wurtzite GaN co-doped with Ca (8.33% of cation sites) and Si (8.33% of cation sites) ((0001) film, biaxial strain ε = 0%, one quasi-random cation arrangement in a Ga₄₀Ca₄Si₄N₄₈ cell) was studied in DFT (r2SCAN) (remark: not checked against measurements), where its electromechanical coupling kt² equals 1.6 %.
Within DFT (PBEsol), wurtzite GaN co-doped with Ca (16.7% of cation sites) and Si (16.7% of cation sites) ((0001) film, biaxial strain ε = 0%, one quasi-random cation arrangement in a Ga₃₂Ca₈Si₈N₄₈ cell) (remark: not checked against measurements) is found to have an electromechanical coupling kt² of 1.9 %.
Within hybrid DFT (HSE06), wurtzite GaN with Sr on 8.33% of the cation sites and Zr on 8.33% of the cation sites (stress-free, one quasi-random Ga40Sr4Zr4N48 cell) (remark: not checked against measurements) is found to have an electromechanical coupling kt² of 2.4 %.
Within DFT (PBEsol), GaN (wurtzite), Fe content 4.17% of cation sites (fully relaxed, single Ga₄₆Fe₂N₄₈ SQS) (remark: not checked against measurements) is found to have an electromechanical coupling kt² of 1.4 %.